1. BaRuH$_8$ (space group I$\bar{4}$m2): r²SCAN calculated bandgap 3.49 eV
2. CaNi$_2$O$_5$ (space group P$\bar{1}$): r²SCAN+U calculated bandgap 1.44 eV
3. Hf$_5$Sn$_2$Te$_4$S$_8$ (space group C2/m): HSE calculated bandgap 1.05 eV
4. ordered Cs$_{0.5}$K$_{0.5}$CaF$_3$ (space group R32): r²SCAN0 calculated bandgap 10.12 eV
5. CaThF6 (space group P-6m2): HSE calculated bandgap 7.83 eV
6. Cs2HfO3 (space group Cmcm): HSE calculated bandgap 5.38 eV
7. CaMgTe$_2$ (space group P$\bar{4}$2$_1$m): HSE calculated bandgap 2.06 eV
8. NiCoF$_6$ (space group R$\bar{3}$): HSE calculated bandgap 2.77 eV